Compound, Symmetry, Functional, M_tot (excl. Dy 4f) [μB per formula unit]
EuDy2S4, "Pnma, no. 62", r²SCAN, 0.00